P-3m1 BaMg2P2(0001) on P3121 Se(10-10) by r²SCAN+rVV10 with HSE06 band edges → valence-band offset (BaMg2P2 minus Se) 0.163 eV, conduction-band offset (BaMg2P2 minus Se) 0.345 eV
CaZrO3(010) grown on tetragonal PbTiO3(100) by r²SCAN+rVV10 → work of separation per unit area 2.93 J/m2, shortest interatomic distance across the interface 1.91 Å, interface dipole potential step ΔV -1.57 eV
Fm-3m MnS(100) on Pbca HfO2(010) by r²SCAN+rVV10 with HSE06 band edges → valence-band offset (MnS minus HfO2) 2.57 eV, conduction-band offset (MnS minus HfO2) -0.619 eV
amorphous Al0.5Hf0.5O1.07N0.46/GaN interface by r²SCAN with hybrid band edges (remark: a learned potential made the glass; this method failed a lab check: barrier for electrons) → conduction band offset (CBO, Al0.5Hf0.5O1.07N0.46 minus GaN) 1.47 eV
MgS(100)/AgTcO4(001) junction by r²SCAN+rVV10 with HSE06 band edges → valence-band offset (MgS minus AgTcO4) 1.58 eV, conduction-band offset (MgS minus AgTcO4) 2.89 eV
Sr/Si(100) interface by DFT-r2SCAN → interfacial energy -0.511 J/m2
monolayer ZrSe2 on a RuAl(110) electrode by r²SCAN+rVV10 with HSE06 band edges (remark: this method failed a lab check: a barrier's change between two contacts, against spectra) → n-type Schottky barrier 0.355 eV, p-type Schottky barrier 0.687 eV
CsSc4Zr8N15 in C2/m by DFT-r2SCAN → compression modulus 88 GPa
FePd(001) on BeS(110) by r²SCAN+rVV10 with HSE06 band edges (remark: this method failed a lab check: a barrier's change between two metals on one substrate) → n-type Schottky barrier 1.49 eV, p-type Schottky barrier 2.59 eV
bilayer MnPSe3 by r²SCAN+rVV10 (remark: this method failed a lab check: work of separation) → separation energy per unit area 0.256 J/m2
Ti3Se4(10-10) grown on SrF2(111) by r²SCAN+rVV10 → shortest interatomic distance across the interface 1.98 Å, interface dipole potential step ΔV 1.23 eV
amorphous HfO2 with a HfRe overlayer by r²SCAN with HSE06 band edges (remark: a learned potential made the glass; doubtful) → p-type Schottky barrier 4.31 eV